DFT results

1. R8 Ge, neutral V(Ge) (site 1 of 2), 32 atoms per supercell, pure elements as reference: rev-vdW-DF2 (remark: doubtful: it includes the strain energy of another functional's geometry) formation enthalpy 1.16 eV